Within DFT-PBEsol, the band of the symmetric Si-Cl stretch of Cl bonded to Si (mixed with the symmetric Ge-Si stretch of Si bonded to two Cl and two Ge; one mode per cell) at the reacting site after the step SiCl2(g) → SiCl2* (at the two atoms of one dimer (bare Ge and bare Ge)) on otherwise H-terminated Si(001)-2×1 (2.4 nm² surface cell) (remark: not checked against measurements; the product may have lower forms; rough, from few k-points) is found to have an I_IR per cell (in-plane, x + y) of 0.0 km/mol.